formula; space group; system; theory; root-mean-square displacement of Ca along one axis at 0 K by r2SCAN+U [Å]; root-mean-square displacement of Ca along one axis at 298 K by r2SCAN+U [Å]
CaCuO₂; Cmcm; element: Ca; harmonic phonons (r²SCAN+U, with PBEsol+U's Born charges); 0.0471; 0.082